Computed values

Task: estimate the MACE-MPA-0 (machine-learned potential) result for a two-dimensional structure of TaS2 (tantalum disulphide).
Answer: mean in-plane Young's modulus of the sheet 86.97 N/m

Task: estimate the PET-OMat-S (machine-learned potential) result for Ga3Al2Sb3Bi2 [R3m] (+1% biaxial strain in the (0001) plane).
Answer: volume 32 Å³/atom

Q: What does PBE+U give for RbGe3VO9 [P-6c2]?
A: The formation energy is -2.2 eV/atom.

Q: What does PET-MAD-S 1.6 (machine-learned potential) give for K5AgTe3 [P-62m]?
A: The volume is 44 Å³/atom.